Computed values

r2SCAN meta-GGA run on tetragonal IrRhYZr (P4mm) finished: mean Bader atomic volume of yttrium = 14.5 Å^3, mean Bader atomic volume of zirconium = 12.7 Å^3, mean Bader atomic volume of rhodium = 23.6 Å^3, mean Bader atomic volume of iridium = 25.1 Å^3
r2SCAN meta-GGA run on WCrSi4 (C2/m) finished: bulk modulus K = 221 GPa
r2SCAN meta-GGA run on Y6Sn2ON (Fm-3m), 119Sn Mössbauer spectrum finished: isomer shift (IS) at the Sn site relative to CaSnO3 or SnO2 = 1.58 mm/s, quadrupole splitting ΔE_Q of Sn = 0.00 mm/s
r2SCAN meta-GGA run on trigonal As2Mg2Zn (P3m1) finished: K/μ = 2.09, longitudinal elastic wave velocity (v_l) = 4.86 km/s, shear-wave speed c_s = 2.62 km/s, mean acoustic wave velocity = 2.93 km/s, θ_Debye = 321 K, κ_ph,min = 0.76 W m-1 K-1
r2SCAN meta-GGA run on tetragonal F8KOs (P4/nmm) finished: mean atomic spin moment of osmium including its induced spin density = 1 μ_B
r2SCAN meta-GGA run on scheelite-type O4RbRe finished: mean Bader atomic volume of rubidium = 26.1 Å^3, mean Bader atomic volume of rhenium = 11.4 Å^3, mean Bader atomic volume of oxygen = 18.5 Å^3
r2SCAN meta-GGA run on orthorhombic CrGa5Ti6 (Immm) finished: formation energy = -0.43 eV atom⁻¹
r2SCAN meta-GGA run on rhombohedral NiRu3Y2 (R-3m) finished: bulk modulus K = 166 GPa
r2SCAN meta-GGA run on rhombohedral C2N2TaZr3 (R-3m) finished: reflectance at a wavelength of 450 nm = 15 %, reflectance at a wavelength of 550 nm = 55 %, reflectance at a wavelength of 633 nm = 78 %, reflectance at a wavelength of 650 nm = 81 %
r2SCAN+rVV10 run on rhombohedral CaHfSb2 (R-3m) finished: free-carrier plasma energy without interband screening = 2.59 eV, minimum unscreened plasma energy over polarizations = 2.12 eV, lowest-energy plasmon = 14.90 eV, fraction of incident sunlight absorbed by an opaque specimen = 57 %, luminous transmittance of a 10 nm thick film = 48 %, width of the photon-energy range with hyperbolic dispersion = 0.00 eV
r2SCAN+rVV10 shifted to the HSE06 gap run on trigonal Cl9Cs3Mg2Sn (P-3m1) finished: refractive index extrapolated to infinite wavelength = 1.82, electronic part of the relative permittivity (ε_el) = 3.30, real refractive index (589 nm) = 1.86, Δn (long-wavelength limit) = 0.004, Δn at 589 nm = 0.003, V_d = 26
r2SCAN+U+rVV10 run on triclinic Cl6CrGaTl2 (P-1) finished: energy above the ground-state hull = 68 meV atom⁻¹, D_calc = 4.78 g/cm³, DFT+SOC formation energy = -1.150 eV atom⁻¹